We ran r2SCAN on TiAuZn4 (P6/mmm) and found that its Zn–Zn nearest-neighbor distance is 2.46 Å, its Ti–Zn nearest-neighbor distance is 2.82 Å and its Ti–Au nearest-neighbor distance is 2.85 Å. When KGaCl4 (Pnma) is calculated with r2SCAN+rVV10, the Ga–Cl nearest-neighbor distance is 2.18 Å and the K–Cl nearest-neighbor distance is 3.18 Å. When ZnAs4 (P21/c) is calculated with r2SCAN, the As–As nearest-neighbor distance is 2.42 Å and the Zn–As nearest-neighbor distance is 2.64 Å. We ran r2SCAN on Na3SnSiO4(BO3) (P21/m) and found that its B–O nearest-neighbor distance is 1.33 Å, its Si–O nearest-neighbor distance is 1.62 Å, its Sn–O nearest-neighbor distance is 2.03 Å and its Na–O nearest-neighbor distance is 2.21 Å.